Simulation summary

MnNi5Cu3Zn (Cm, No. 8) | r2SCAN | density: 8.93 g/cm^3 | cohesive energy: 4.03 eV/atom | total DOS at the Fermi energy: 0.577 per eV per atom
indium antimonate (InSbO4) (P2/c, No. 13) | PBE | density: 6.62 g/cm^3 | cohesive energy: 4.36 eV/atom; vs expt.: InSbO4 (monoclinic): density = 6.89 g/cm³
MoFeCo4Ga2 (I41/amd, No. 141) | r2SCAN | density: 9.11 g/cm^3 | signed distance to the hull of all other phases (positive above): 21 meV per atom | cohesive energy: 4.53 eV/atom | total DOS at the Fermi energy: 0.30 per eV per atom
α-sodium manganese dioxide | PBE | density: 4.05 g/cm^3 | signed distance to the hull of all other phases (positive above): -49 meV per atom | cohesive energy: 4.53 eV/atom; vs expt.: NaMnO2 (β, Pmmn): density = 4.2 g/cm³
Cs6V2Br5F7 (Amm2, No. 38) | r2SCAN+U | density: 3.87 g/cm^3 | signed distance to the hull of all other phases (positive above): 110 meV per atom
Hg2CdO3 (Cmcm, No. 63) | r2SCAN+rVV10 | density: 10.13 g/cm^3 | signed distance to the hull of all other phases (positive above): 19 meV per atom | cohesive energy: 2.62 eV/atom
MgCrF6 (R-3, No. 148) | r2SCAN+U | density: 3.29 g/cm^3 | signed distance to the hull of all other phases (positive above): -42 meV per atom
Dy3Ir3Sb2 (Cmcm, No. 63) | PBE | density: 12.54 g/cm^3 | signed distance to the hull of all other phases (positive above): 162 meV per atom | total DOS at the Fermi energy: 0.56 per eV per atom
MnGa2As3 (Imm2) | r2SCAN | density: 5.04 g/cm^3 | signed distance to the hull of all other phases (positive above): 127 meV per atom | cohesive energy: 3.24 eV/atom | total DOS at the Fermi energy: 0.26 per eV per atom
dolomite-type BaSn(BO3)2 | r2SCAN | density: 4.80 g/cm^3 | signed distance to the hull of all other phases (positive above): -22 meV per atom | cohesive energy: 6.08 eV/atom
yttrium monosilicide (YSi) (Fm-3m, No. 225) | PBE | density: 3.95 g/cm^3 | signed distance to the hull of all other phases (positive above): 385 meV per atom | cohesive energy: 4.85 eV/atom | total DOS at the Fermi energy: 0.89 per eV per atom; vs expt.: YSi (Cmcm): density = 4.53 g/cm³ (X-ray)
ScRu2 (P63/mmc) | PBE | density: 8.34 g/cm^3 | cohesive energy: 6.25 eV/atom | total DOS at the Fermi energy: 1.13 per eV per atom
NaV2Se4 (P21/m, No. 11) | r2SCAN | density: 4.53 g/cm^3 | signed distance to the hull of all other phases (positive above): 11 meV per atom | cohesive energy: 3.96 eV/atom | total DOS at the Fermi energy: 0.08 per eV per atom
sodium fluoroborate (NaBF4) (I-4, No. 82) | r2SCAN | density: 1.40 g/cm^3 | cohesive energy: 4.91 eV/atom; vs expt.: NaBF4 (phase not stated): density = 2.47 g/cm³ (298 K, orthorhombic crystals)
Ca2Co3Zn6Al8 (R-3m, No. 166) | r2SCAN | density: 4.97 g/cm^3 | signed distance to the hull of all other phases (positive above): 75 meV per atom | cohesive energy: 3.24 eV/atom | total DOS at the Fermi energy: 0.45 per eV per atom
Li2CdSn (F-43m, No. 216) | r2SCAN | density: 5.25 g/cm^3 | signed distance to the hull of all other phases (positive above): -21 meV per atom | cohesive energy: 2.23 eV/atom | total DOS at the Fermi energy: 0.04 per eV per atom
germanium arsenide (GeAs) (I4mm, No. 107) | r2SCAN+D4 | density: 6.10 g/cm^3 | signed distance to the hull of all other phases (positive above): 127 meV per atom | total DOS at the Fermi energy: 0.23 per eV per atom; vs expt.: density = 6.1 g/cm³ (tetragonal high-pressure phase (distorted NaCl), quenched, X-ray density)
KTl (Pm-3m, No. 221) | r2SCAN | density: 5.43 g/cm^3 | signed distance to the hull of all other phases (positive above): 165 meV per atom | cohesive energy: 1.49 eV/atom | total DOS at the Fermi energy: 0.76 per eV per atom
MnFeO2 (P4/mmm, No. 123) | r2SCAN+U | density: 5.60 g/cm^3 | signed distance to the hull of all other phases (positive above): 43 meV per atom
Co2(PO4)Cl (I41/amd, No. 141) | r2SCAN+U+rVV10 | density: 4.02 g/cm^3; vs expt.: Co2(PO4)Cl (C2/c): density = 3.92 g/cm³ (single crystal)
δ3-molybdenum mononitride | r2SCAN | density: 9.09 g/cm^3 | cohesive energy: 5.72 eV/atom | total DOS at the Fermi energy: 0.338 per eV per atom; vs expt.: MoN (hexagonal): density = 9.18 g/cm³ (theoretical density)
Cu3Mn2O3F3 (P1) | r2SCAN | density: 4.71 g/cm^3 | signed distance to the hull of all other phases (positive above): 129 meV per atom | cohesive energy: 4.27 eV/atom
ScMgB (P-3m1, No. 164) | r2SCAN | density: 2.66 g/cm^3 | cohesive energy: 4.42 eV/atom | total DOS at the Fermi energy: 0.66 per eV per atom
Fe2Cr3O12 (R32, No. 155) | r2SCAN+U | density: 2.87 g/cm^3 | signed distance to the hull of all other phases (positive above): 44 meV per atom